First-principles data

| Compound | Symmetry | Functional | Remark | Alloy formation enthalpy from the P-1 parent compounds FeN4 and GaN4 [meV per atom] |
|---|---|---|---|---|
| GaFeN8 | P-1 | TM | doubtful: it includes the strain energy of another functional's geometry | 116.0 |